Computed values

Mg1 Mn1 Se2 (space group Cm, monoclinic); revPBE; computed band gap: 1.03 eV